{"formula": "capacitor stack at 0 V (film: wurtzite GaN (0001), both electrodes: W-terminated WN (0001))", "case": "8 cation planes thick, NiAs-type WN strained to fit the film, single domain, at the interface that the polarization points toward", "xc": "r²SCAN+rVV10", "remark": "not checked against measurements; an interface reacted; the film reconstructed here", "film–electrode spacing, measured from the outermost cations to the first electrode plane [angstrom]": 2.48, "out-of-plane buckling of the electrode's atomic layer adjacent to the film [angstrom]": 0.06, "area-normalized Bader charge of the adjacent half-electrode [e/nm²]": 8.78, "avg. Bader charge, outermost film N [e]": -1.47, "Δz_max of the film's N beyond its outermost cations [angstrom]": 1.13}
{"formula": "the aqueous cleavage of the Ga-O bond of Ga(OH)2(H2O)-OSi(OH)3 (a cluster model of a silicate of Ga) by F⁻", "case": "3 further explicit waters, etchant at 1 mol/L, a path on which the metal first binds the new group", "xc": "PBE0-D3(BJ)/SMD//B3LYP-D4", "remark": "this method missed its lab check; includes the metal's uptake of water; the metal may hold too few waters; forms with a further bridge, which can be much lower, were left out", "Gibbs energy ΔG of the post-reactive complex relative to the reactants at infinite separation (25 °C) [kJ/mol]": -23.0}
{"formula": "gaseous SbBr2⁻", "case": "triplet, anion of: antimony dibromide", "xc": "PBE0-D3(BJ)//ωB97X-D3(BJ)", "remark": "a ground state's spin is unsure", "E(singlet) − E(triplet) [eV]": 0.08}
{"formula": "cubic Al₃Sc", "sg": "Pm3̄m, #221", "case": "aluminum on a scandium site at an antiphase domain boundary lying on (111), with a shift of 1/2[1-10]", "xc": "r²SCAN (VASP)", "remark": "not checked against measurements; the reference site may not be converged", "ΔE_seg (site adjacent to the fault plane, nearest position, negative = segregation favored) [eV]": -0.821, "change in the fault energy per 1% of sites (of the Sc sites, estimated for a dilute random solution) [mJ/m²]": -11.3}
{"formula": "a-InGaZnO₄ (low density, 5.53 g/cc)", "case": "O atom (bonded to 1 In, 1 Ga and 1 Zn; 3.62 Å from the defect) at an O vacancy holding one H (charge -1; as H on metal; the missing O was bonded to 1 In, 1 Ga and 2 Zn; nearest metals Zn at 1.9 Å, Ga at 1.9 Å, In at 2.3 Å, Zn at 2.4 Å and Ga at 3.5 Å)", "xc": "LAK on r²SCAN geometries", "remark": "such values missed their lab check; a learned potential made the glass; it may ionize in a larger cell; metals trap two of the electrons, and in HSE06 such forms are almost never as stable as charge +1", "¹⁷O C_Q [MHz]": 4.89}
{"formula": "P at the S site of monolayer GeS in its puckered, phosphorene-type phase (free-standing)", "xc": "HSE06", "remark": "such sites, shapes and spins missed their lab check", "overall spin moment when the charge is -1 [μ_B]": 0.0, "d_min(P–Ge) in charge state -1 [angstrom]": 2.39, "Bader charge of the P atom in charge state -1 [e]": -0.88}
{"formula": "Sn substituted at the Ta position in non-crystalline Ta₄N₅", "case": "mean over sites", "xc": "PBEsol on r²SCAN geometries", "remark": "not checked against measurements; a learned potential made the glass; sites were chosen for an easy hop of the host's atom", "barrier to jump into a neighbouring Ta vacancy [eV]": 0.85}
{"formula": "cubic TaC", "sg": "Fm3̄m, #225", "case": "migration of the nitrogen interstitial, under 1 bar each of NH3 and H2, as if the solution stayed dilute and no compound formed", "xc": "r²SCAN + harmonic transition-state theory", "remark": "not checked against measurements", "log₁₀[Φ/(atoms m⁻¹ s⁻¹)] at 100 °C": -52.6, "log₁₀[Φ/(atoms m⁻¹ s⁻¹)] at 400 °C": -18.6, "log₁₀[Φ/(atoms m⁻¹ s⁻¹)] at 800 °C": -2.6}
{"formula": "O_i in a-In-Ga-Zn-O (In:Ga:Zn = 4:2:3)", "case": "at a site where it rests at charge 0 as a peroxide ion, with O bonded to Zn at 1.91 Å, Zn at 2.05 Å, and O bonded to In at 2.13 Å, In at 2.28 Å, In at 2.52 Å", "xc": "HISS", "remark": "a learned potential made the glass; not checked against measurements, and a related check on crystals missed; a single hole may be bound too weakly; one site in one model", "(0/-) acceptor level below the conduction band [eV]": -0.50, "(-/2-) double acceptor level below the conduction band [eV]": 1.40, "(0/-) acceptor level above the valence band [eV]": 3.52, "(-/2-) double acceptor level above the valence band [eV]": 1.62}
{"formula": "single Cu adatom on TiN(111), with a full layer of O in the places of the next N, and H on one O in three", "xc": "transition-state theory on RPBE with r²SCAN+rVV10's prefactor", "remark": "the same calculation in r2SCAN+rVV10 missed its lab check on barriers; the adatom is only metastable, as it can react with the surface; an idealized termination; only a scale, as the barrier is under 3 kT", "jump rate per path along the easiest diffusion direction at 400 °C [s⁻¹]": 6.6e+11}
{"formula": "amorphous 1:1:4 indium-gallium-zinc oxide", "case": "O atom (bonded to 1 In, 1 Ga and 1 Zn; 1.95 Å from the defect) at interstitial H (charge -1; as a hydroxyl; nearest metals Zn at 2.4 Å, Zn at 2.5 Å, Ga at 2.5 Å, Ga at 2.8 Å and In at 3.2 Å)", "xc": "r²SCAN", "remark": "not checked against measurements; a learned potential made the glass; it may ionize in a larger cell; metals trap two of the electrons, and in HSE06 such forms are almost never as stable as charge +1; includes a lasting rearrangement of the glass; without the cell's charged background, about 0.2 eV higher per unit of positive charge; with the core hole its sign may differ", "ΔE_B(O 1s, initial state) with respect to the pristine-film O average [eV]": -0.30, "initial-state oxygen 1s core-electron binding energy minus that of the same atom without the defect [eV]": -0.27}
{"formula": "a 5-atom Cu cluster on bare hexagonal La2O3(0001)", "case": "unreacted with the surface", "xc": "r²SCAN+rVV10", "remark": "this method missed its lab check", "energy of the heaped or upright form less the flat-lying form [eV]": 0.09}
{"formula": "the gas-phase dissociative ionization e⁻ + GaMe3(NH3) → GaMe3⁺ + NH3 + 2 e⁻", "xc": "B2GP-PLYP-D3(BJ)//ωB97X-D3(BJ)", "remark": "not checked against measurements", "thermochemical threshold at 0 K [eV]": 9.20}
{"formula": "cubic BP", "xc": "r²SCAN+rVV10//rev-vdW-DF2", "remark": "not checked against measurements", "ΔG_f(200 °C) in the harmonic approximation, relative to α-B and black P [eV/atom]": -0.469, "ΔG_f(300 °C) in the harmonic approximation, relative to α-B and black P [eV/atom]": -0.464, "ΔG_f(400 °C) in the harmonic approximation, relative to α-B and black P [eV/atom]": -0.458}
{"formula": "3-hexyne adsorbed on amorphous SiO2 with 2.1 OSiMe3 and 2.1 OH per nm²", "case": "coverage 0.69 per nm², intact", "xc": "r²SCAN+rVV10", "remark": "distant slab atoms move, so it may depend on the cell's size; one small patch, and a learned potential made the glass; the surface is metastable, as it has a lower form; at best metastable, as a reacted form is lower in r2SCAN+rVV10", "shortest adsorbate-surface H(ads)···O(surf) contact (non-bonded) [angstrom]": 2.43}
{"formula": "Ir_4 cluster on the clean NiAl(110) surface", "case": "lowest form found, unreacted with the surface", "xc": "RPBE", "remark": "the same calculation in r2SCAN+rVV10 missed its lab check; a larger cell may hold a lower, longer shape; rests on an intact structure that is metastable against reacting with the surface", "E_b/n relative to isolated adatoms (positive = attractive) [eV]": 0.47, "single-atom removal energy, referenced to an isolated adatom on the surface [eV]": 0.57, "excess energy per atom relative to the bulk metal [eV]": 1.11, "average binding energy per atom of the supported cluster, free-atom reference (positive = bound) [eV]": 5.42, "binding energy relative to separate adsorbed clusters of 2 and 2 atoms (positive if bound) [eV]": 1.06}
{"formula": "gas-phase reaction W(CO)5(PEt3) → W(CO)4(PEt3) + CO", "xc": "ωB97M(2)//PBE0-D3(BJ)", "remark": "this method missed its lab check", "reaction enthalpy for bond cleavage at 298 K [kJ/mol]": 187.4}
{"formula": "rutile SnO2", "sg": "P42/mnm", "case": "Ga on Sn's site, charge 0, spin 1/2, about C2v symmetry, nucleus: Sn with 6 O at 2.02 to 2.19 Å, 2.19 Å from the atom with the most spin, mean of 2 alike", "xc": "PBEsol on HSE06 geometries", "Voronoi atomic spin population ρ [electrons]": -0.005}
{"formula": "COOH_ads → CO₂_ads + H_ads on aluminum-terminated Al₃Ti(110)", "xc": "harmonic transition-state theory on optB88-vdW//rev-vdW-DF2", "remark": "the same calculation in rev-vdW-DF2 missed its lab check on barriers; further bonds break past the saddle", "lg(k_fwd/s⁻¹) at 200 °C": 8.0, "lg(k_fwd/s⁻¹) at 300 °C": 8.9, "lg(k_fwd/s⁻¹) at 400 °C": 9.4, "log10 of the site-normalized backward rate constant in s⁻¹ at unit coverages, 300 °C": 4.2}
{"formula": "elementary step CH₃N* + * → CH₂N* + H* on Mo(111)", "xc": "optB88-vdW//rev-vdW-DF2", "remark": "the same calculation in rev-vdW-DF2 missed its lab check", "activation energy (E_a) relative to the adsorbed reactant state [eV]": 0.52}
{"formula": "thermal ALD of Ir on Ir(111) from IrF6, then B2H6", "case": "doses: 10 Pa for 2 s then 100 Pa for 10 s, with 5 s purges", "xc": "a mean-field microkinetic model on RPBE//rev-vdW-DF2 (worse than guessing on published processes)", "remark": "this model missed its lab check; saturation is unsure, as dense layers rebuild the surface", "onset temperature of the ALD window in a scan from 50 to 400 °C [°C]": 325, "maximum ALD window temperature in a 50–400 °C scan [°C]": 325}
{"formula": "monoclinic Ga₂O₃", "case": "gallium self-interstitial (Gaᵢ), in its lowest form at each charge", "xc": "HSE06", "remark": "it may have changed its form; not checked against measurements", "CTL (+3/+1) referenced to the valence band edge, -2% in-plane biaxial strain on (001) [eV]": 3.625}
{"formula": "gas-phase reaction TeEt2 → TeHEt + C2H4", "xc": "CCSD(T)//PBE0-D3(BJ)", "remark": "not checked against measurements", "reaction enthalpy at 298 K [kJ/mol]": 97.1}
{"formula": "Σ37 (610)[001] symmetric tilt grain boundary in diamond-cubic Si", "xc": "PBEsol", "remark": "not checked against measurements", "grain-boundary energy, γ_GB [J/m2]": 0.628}
{"formula": "a Si vacancy near the interface of SiO2 on Si(001) (model 3)", "case": "3.3 Å into the Si from interface 2, at a site bonded to 4 Si, Fermi level at the VBM of Si, against Si", "xc": "r²SCAN", "remark": "one site in one model; a nearby site is lower; a lower state of another sort isn't counted; includes a wider rearrangement of the stack; not checked against measurements", "formation energy, charge state -1 [eV]": 4.20}
{"formula": "gas-phase dissociative ionization e⁻ + LaCp2 → LaCp + Cp⁺ + 2 e⁻", "xc": "PBE0-D3(BJ)//ωB97X-D3(BJ)", "remark": "not checked against measurements; a ground state's spin is unsure", "thermochemical threshold at 0 K [eV]": 12.42}
{"formula": "wurtzite GaN", "case": "boron on the nitrogen site (B_N), charge +4, B relaxed off the site, like an interstitial beside a vacancy, no free-carrier scattering, 1e20 defects/cm³, averaged over directions", "xc": "HSE06 (partly with r²SCAN force constants) + T-matrix and Boltzmann transport", "remark": "the same calculation in r2SCAN missed its lab check on dopants that give free carriers; from a small supercell, whose images affect the defect strongly; the force constants are rough", "lattice thermal conductivity at 300 K with defect scattering from the mass difference only [W/(m·K)]": 238}
{"formula": "bare amorphous HfO2", "case": "reaction HfCl4 → HfCl3* + Cl* at a full inhibitor layer of (dimethylamino)trimethylsilane (bound by SiMe3(NMe2) → SiC3H9* + C2H6N*; 0.8 per nm²), 1.19 nm² cell, gas at 10 Pa", "xc": "transition-state theory on HSE06-D3(BJ)//r²SCAN+rVV10", "remark": "not checked against measurements; from a constrained structure, not a true saddle; one patch of a glass that a learned potential made; with estimated vibrations", "common logarithm of the forward reaction rate coefficient (per second, from the adsorbed state) at 250 °C": 11.5}
{"formula": "gaseous Fe(CO)3(NCMe)⁻", "case": "doublet, anion of: (acetonitrile)tricarbonyliron", "xc": "ωB97X-D3(BJ)", "energy of zero-point vibrations [eV]": 1.924}
{"formula": "Sc-doped layered hexagonal GaN (41.7% of cation sites, layers held flat)", "case": "clamped to the wurtzite phase's (0001) plane at -2% biaxial strain, one quasi-random Ga28Sc20N48 cell", "xc": "HSE06 on r²SCAN+rVV10 geometries", "remark": "this method missed its lab check", "computed band-gap energy (counting any defect levels) [eV]": 3.30}
{"formula": "orthorhombic LaAu", "sg": "Pnma, #62", "case": "r2SCAN structure, axes b < c < a", "xc": "HSE06", "resistivity–mean free path product for transport along a, constant-λ approximation [×10⁻¹⁶ Ω m²]": 27.4, "product of bulk resistivity and electron mean free path for current along b, with constant mean free path [×10⁻¹⁶ Ω m²]": 31.4, "ρλ along the c axis at constant λ [×10⁻¹⁶ Ω m²]": 24.0, "resistivity scaling figure of merit ρλ (constant-λ approximation, from orientation-averaged σ) [×10⁻¹⁶ Ω m²]": 27.3}
{"formula": "RuF₄ adsorbed on aluminum-terminated RuAl(100) after deposition of 9.3 at./nm² of aluminum", "case": "1.07 nm² cell", "xc": "optB88-vdW//rev-vdW-DF2", "remark": "the same calculation in rev-vdW-DF2 missed its lab check on clean surfaces; an adsorbed state may be short-lived", "adsorbate binding energy (negative = attractive) [eV]": -7.03, "E_ads − E_ads(clean surface), positive if weaker [eV]": 1.59}